Computed values

α-beryllium monoxide, uniaxial strain ε = -1.2% along [1-100] | DFT-PBEsol | directional harmonic mean hole mass ⟨1/mh*⟩⁻¹ 1.153 mₑ | elastic strain energy 1.305 meV/atom | uniaxial stress (+ tensile, − compressive) -4.747 GPa
Ba8Cu3Ag3Zn2 (space group P1) | hybrid DFT (HSE06) | theoretical Eg 0.0 eV